Calculated properties

compound & space group & system & functional & remark & result \\
\hline
Ga2Al2NP3 & Cm & (010) surface, 3.7 Å film & WC & doubtful: it includes the strain energy of another functional's geometry & specific surface energy 0.7 J/m^2 \\
Ge5Te6 & C2/m, #12 & (110) surface, 11.6-Å-thick slab & DFT (PBEsol) & doubtful: the cells may differ in a second way, such as a distortion that only some of them made, so their differences needn't come from the stated change & work function Φ 4.7 eV \\
La3In2Ga & P-3m1 & (10-10) surface, 9.4 Å film & DFT-LDA & - & work function Φ 3.3 eV \\
Ca2Au6Sb & P-3m1, #164 & (10-10) surface, 16.5-Å-thick slab & HISS & - & work function Φ 3.8 eV \\
ScTeSe & Cmcm, #63 & (010) surface, 21.7-Å-thick slab & r2SCAN+rVV10 & - & theoretical band-gap energy 0.0 eV \\
La2AuCu & Pmn21 & (110) surface, 7.9 Å film & HSE12 & doubtful: it includes the strain energy of another functional's geometry & specific surface energy 1.0 J/m^2 \\
V2Pt2SSe7 & Pm, #6 & neutral antisite S on the Se sublattice (site 7 of 7), periodic cell with 24 atoms & r2SCAN+D3(BJ) & - & average displacement of first-nearest-neighbor atoms away from the defect site -0.240 Å; maximum host-atom displacement 0.560 Å \\
Li2PdBr6 & P-31m & neutral Li-on-Br antisite, 27-atom cell & HISS & - & theoretical occupied-unoccupied gap 1.741 eV \\
NaY2AgSe4 & P2/m, #10 & Ag-site Co, 1/4 substitution & r2SCAN meta-GGA & - & ΔE_sub 0.7 eV \\
HfTaS2Se2 & P3m1, #156 & neutral antisite S on the Se sublattice (next to 3 Hf), 24-atom supercell, referenced to the pure elements & optB88-vdW & doubtful: it includes the strain energy of another functional's geometry & defect formation enthalpy ΔHf -0.7 eV \\
InGaBAs3 & P1, #1 & Ga-site Zn (site 2 of 2), 1/4 substitution & DFT (PBEsol) & - & theoretical occupied-unoccupied gap 0.000 eV \\
HgZn3O4 & Pmn2_1, #31 & O-site Se (site 2 of 3), 1/16 substitution & r2SCAN meta-GGA & - & theoretical width of the largest electronic gap close to EF 0.619 eV; theoretical occupied-unoccupied gap 0.155 eV \\
Mg2Pt3Si & R-3m & - & rSCAN & - & DOS within ~0.4 eV of EF 0.249 states/eV per atom \\
Pt3Ag2 & - & (0001) thin film, ≈12-Å-thick layer & r2SCAN meta-GGA & - & DOS within ~0.2 eV of EF 0.518 states/eV per atom \\
Se4TeO & C2, #5 & - & HSE06 hybrid DFT & - & optical reflectivity at a wavelength of 589 nm 42.12 %; optical extinction coefficient at a wavelength of 589 nm 0.601; optical constant n at 193 nm 1.271; optical extinction coefficient at a wavelength of 193 nm 1.410 \\
Pt2BiSb & P-6m2 & neutral Pt vacancy, 32-atom cell & HSE06 hybrid DFT & - & DOS within ~0.4 eV of EF 0.430 states/eV per atom \\